{"compound": "MgLaSc2Pd4", "space_group": "R-3m", "system": "Ta-for-Sc substitution, 1 out of 8", "method": "HSE", "near-Fermi-level density of states (DOS, window half-width ≈ 0.4 eV) [states/eV per atom]": 0.535}